We ran DFT-LDA on LaYIn2S6 (space group Pmn21) and found that its hole effective mass (harmonic mean over directions) is 0.528 m₀. When Hf2N2AtBr (space group No. 15) is calculated with optB86b-vdW, the hole effective mass (harmonic mean over directions) is 0.433 m₀. We ran DFT-LDA on ordered Mg0.75Hg0.25S0.75Te0.25 (space group No. 25) (remark: doubtful) and found that its hole effective mass (harmonic mean over directions) is 0.527 m₀. When CdInF3 (space group No. 221) is calculated with TASK, the hole effective mass (harmonic mean over directions) is 1.821 m₀. When Ca4SeS2Te (space group Pmmm) is calculated with DFT (PBEsol), the hole effective mass (harmonic mean over directions) is 0.372 m₀, the Voigt–Reuss–Hill shear modulus is 34.38 GPa, the VRH-averaged elastic modulus E is 84.47 GPa, the Poisson's ratio (Hill) is 0.229 and the longitudinal acoustic velocity (polycrystalline average) is 5.266 km/s. We ran TASK on half-Heusler RuZrTe (remark: doubtful) and found that its hole effective mass (harmonic mean over directions) is 0.705 m₀. When ZnLiNaSe2 (space group No. 156) is calculated with DFT (PBEsol), the hole effective mass (harmonic mean over directions) is 0.446 m₀, the Voigt–Reuss–Hill shear modulus is 20.09 GPa, the VRH-averaged elastic modulus E is 50.78 GPa, the C11 is 74.98 GPa and the C12 is 28.84 GPa. We ran r2SCAN meta-GGA on PbCd4S4Se (space group No. 160) and found that its hole effective mass (harmonic mean over directions) is 0.966 m₀. We ran TPSS on Mg6Te5S (space group P31m) and found that its hole effective mass (harmonic mean over directions) is 0.549 m₀. When LaY3In4S12 (space group Pm) is calculated with DFT (PBEsol), the hole effective mass (harmonic mean over directions) is 0.550 m₀ and the largest normal-mode wavenumber at the simulation cell's Brillouin-zone center is 320.8 cm^-1. When ordered Na0.5Li0.5RbS (space group No. 5) is calculated with DFT-LDA (remark: doubtful), the hole effective mass (harmonic mean over directions) is 1.068 m₀. We ran DFT (PBEsol) on AlAg2BO4 (space group No. 82) (remark: doubtful) and found that its hole effective mass (harmonic mean over directions) is 3.617 m₀. We ran r2SCAN meta-GGA on ordered MgAl0.25Ga0.75AsO (space group No. 1) and found that its hole effective mass (harmonic mean over directions) is 1.791 m₀, its largest normal-mode wavenumber at the simulation cell's Brillouin-zone center is 604.1 cm^-1 and its energy relative to the composition-weighted average of MgGaAsO and MgAlAsO in their Pca21 forms is 0.520 meV per atom. We ran EV93 on BiCdInCl6 (space group No. 149) and found that its hole effective mass (harmonic mean over directions) is 0.964 m₀. When Ba2ZnO2Cl2 (space group C2/m) is calculated with r2SCAN meta-GGA (remark: doubtful), the hole effective mass (harmonic mean over directions) is 2.446 m₀. We ran r2SCAN+SOC on Rb4Sr4AsPBi2 (space group I4mm) (remark: doubtful) and found that its hole effective mass (harmonic mean over directions) is 0.642 m₀. We ran TASK on ordered In0.25Al0.75As0.25Sb0.75 (space group No. 156) and found that its hole effective mass (harmonic mean over directions) is 0.237 m₀. When ordered Al2S2Te0.5Se0.5 (space group No. 8) is calculated with DFT-LDA, the hole effective mass (harmonic mean over directions) is 0.384 m₀ and the largest normal-mode wavenumber at the simulation cell's Brillouin-zone center is 486.0 cm^-1. When ordered GaAs0.2Sb0.8 (space group No. 119) is calculated with r2SCAN meta-GGA, the hole effective mass (harmonic mean over directions) is 0.056 m₀, the Voigt–Reuss–Hill shear modulus is 35.87 GPa, the VRH-averaged elastic modulus E is 89.03 GPa, the C11 is 112.4 GPa and the C12 is 19.98 GPa. When BiSbTe3 (R-3m) is measured, the hole mass is 0.14 m_e (single crystal, cyclotron mass, p-type metallic sample, Shubnikov-de Haas oscillations). We ran r2SCAN+D3(BJ) on BiSbTe3 (space group No. 10) and found that its hole effective mass (harmonic mean over directions) is 0.129 m₀, its largest normal-mode wavenumber at the simulation cell's Brillouin-zone center is 161.8 cm^-1 and its energy relative to the composition-weighted average of Sb2Te3 and Bi2Te3 in their R-3m forms is 2.220 meV per atom. When ordered Ba1.5Sr0.5HfS4 (space group No. 5) is calculated with r2SCAN meta-GGA (remark: doubtful), the hole effective mass (harmonic mean over directions) is 1.859 m₀. When Cd2HgZnTe4 (space group Pmm2) is calculated with N12, the hole effective mass (harmonic mean over directions) is 0.089 m₀, the Voigt–Reuss–Hill shear modulus is 16.39 GPa, the VRH-averaged elastic modulus E is 43.26 GPa, the Poisson's ratio (Hill) is 0.320 and the longitudinal acoustic velocity (polycrystalline average) is 3.138 km/s. When Bi4Sb2S3 (space group No. 164) is calculated with DFT-LDA, the hole effective mass (harmonic mean over directions) is 0.173 m₀, the Voigt–Reuss–Hill shear modulus is 30.56 GPa, the VRH-averaged elastic modulus E is 76.29 GPa, the C11 is 106.5 GPa and the C12 is 31.79 GPa. When Sr2AuP (space group Fm-3m) is calculated with r2SCAN meta-GGA, the hole effective mass (harmonic mean over directions) is 0.187 m₀, the Voigt–Reuss–Hill shear modulus is 28.99 GPa, the VRH-averaged elastic modulus E is 72.73 GPa, the C11 is 111.8 GPa and the C12 is 18.06 GPa. When In2Sc3YN6 (space group No. 156) is calculated with r2SCAN+D3(BJ)-ATM+SOC, the hole effective mass (harmonic mean over directions) is 0.426 m₀. We ran mTASK on BiYNa2Te4 (space group No. 10) and found that its hole effective mass (harmonic mean over directions) is 0.443 m₀. We ran r2SCAN meta-GGA on AlSr3PO3 (space group No. 194) (remark: doubtful) and found that its hole effective mass (harmonic mean over directions) is 1.112 m₀. When InLuK2O4 (space group No. 10) is calculated with r2SCAN+D3(BJ) (remark: doubtful), the hole effective mass (harmonic mean over directions) is 1.672 m₀. When ScLuS2BrCl (space group No. 25) is calculated with rVV10 (remark: doubtful), the hole effective mass (harmonic mean over directions) is 0.622 m₀. When MgK2SiS4 (space group No. 121) is calculated with r2SCAN meta-GGA, the hole effective mass (harmonic mean over directions) is 1.408 m₀. When ordered Sr0.5Ca0.5SbO2Cl (space group No. 38) is calculated with DFT (PBEsol) (remark: doubtful), the hole effective mass (harmonic mean over directions) is 2.348 m₀. We ran DFT (PBEsol) on RuMgSi2O6 (space group No. 12) and found that its hole effective mass (harmonic mean over directions) is 2.212 m₀, its Voigt–Reuss–Hill shear modulus is 54.69 GPa, its VRH-averaged elastic modulus E is 142.8 GPa, its Poisson's ratio (Hill) is 0.305 and its longitudinal acoustic velocity (polycrystalline average) is 6.657 km/s.